When a self-supporting film (orientation (110), thickness 1.88 nm) of Al2Pt in Fm-3m, cubic (9-layer slab) is calculated with RPBE on rescaled r2SCAN geometries (remark: not checked against measurements), the energy per atom relative to the bulk crystal at 0 K is 0.141 eV per atom and the (E − E_bulk)/A at 0 K (A the nominal surface area) is 1.21 J/m2. We ran r2SCAN meta-GGA on a free-standing 1.06 nm diameter [2-1-10] nanowire of Cu2Al3 in P-3m1 (25 atoms per repeat, as Al15Cu10) (remark: not checked against measurements; magnetic here, unlike the bulk, perhaps spuriously; not relaxed again in its lowest spin state) and found that its energy per atom relative to the bulk crystal at 0 K is 0.557 eV per atom and its (E − E_bulk)/A at 0 K (A the nominal surface area) is 1.63 J/m2. When a freestanding 0.81-nm-diameter nanowire oriented along the [111] direction of AlOs in Pm-3m, cubic (20-atom Al10Os10 repeat unit) is calculated with PBEsol on rescaled r2SCAN geometries (remark: not checked against measurements; partly reconstructed from the ideal cut), the energy per atom relative to the bulk crystal at 0 K is 1.179 eV per atom and the (E − E_bulk)/A at 0 K (A the nominal surface area) is 2.85 J/m2. When a freestanding 0.87-nm-diameter nanowire oriented along the [111] direction of OsSi in Pm-3m, cubic (24-atom Os12Si12 repeat unit) is calculated with PBEsol on rescaled r2SCAN geometries (remark: not checked against measurements), the energy per atom relative to the bulk crystal at 0 K is 0.935 eV per atom and the (E − E_bulk)/A at 0 K (A the nominal surface area) is 2.58 J/m2. When a freestanding 0.62-nm-diameter nanowire oriented along the [100] direction of HfAl3 in I4/mmm, tetragonal (D0_22, 7-atom repeat unit (Al5Hf2)) is calculated with PBEsol on rescaled r2SCAN geometries (remark: not checked against measurements; run without spin, though it may be magnetic), the formation energy per atom relative to the bulk compound at 0 K (chemical potential of excess atoms taken from hafnium metal) is 1.454 eV per atom and the surface energy per nominal area at 0 K (excess atoms referenced to Hf metal) is 2.14 J/m2.